Crystal, Symmetry, Case, Theory, N adsorption energy with the functional used in this calculation [eV]
Th4Rh4PbSn intermetallic, P4/m, (201) slab, r²SCAN, -1.19
hafnium molybdenum carbide Hf3Mo2C4, C2/m, (31-2) slab, r²SCAN, -1.84